diamond-cubic germanium, Sr at a substitutional site (Sr_{Ge}), defect charge -2, off-center Sr resembling an interstitial next to a vacancy, scattering by free carriers excluded, 1e20 defects per cm³ / HSE06 (partly with r²SCAN force constants) + T-matrix and Boltzmann transport (remark: the same calculation in r2SCAN missed its lab check on dopants that give free carriers; from a small supercell, whose images affect the defect strongly; rough, as an atom is too loosely held to be harmonic) / mean phonon-defect scattering rate from the force-constant change alone (0.5 THz) 0.91 ns⁻¹ / mean phonon-defect scattering rate from the force-constant change alone (1 THz) 8.8 ns⁻¹ / mean phonon-defect scattering rate from the force-constant change alone (1.5 THz) 64 ns⁻¹ / mean phonon-defect scattering rate from the force-constant change alone (2 THz) 140 ns⁻¹ / mean phonon-defect scattering rate from the force-constant change alone (3 THz) 110 ns⁻¹ / mean phonon-defect scattering rate from the force-constant change alone (4 THz) 54 ns⁻¹
alpha-Ga2O3 [R-3c], interstitial Zn, charge +2, no free-carrier scattering, 1e20 defects/cm³ / PBEsol (partly with r²SCAN force constants) + T-matrix and Boltzmann transport (remark: the same calculation in r2SCAN missed its lab check on dopants that give free carriers; the defect's scattering is probably a little low) / mean phonon-defect scattering rate from the force-constant change alone (1.5 THz) 6.1 ns⁻¹ / mean phonon-defect scattering rate from the force-constant change alone (2 THz) 22 ns⁻¹ / mean phonon-defect scattering rate from the force-constant change alone (3 THz) 160 ns⁻¹ / mean phonon-defect scattering rate from the force-constant change alone (4 THz) 130 ns⁻¹ / mean phonon-defect scattering rate from the force-constant change alone (6 THz) 140 ns⁻¹ / mean phonon-defect scattering rate from the force-constant change alone (8 THz) 200 ns⁻¹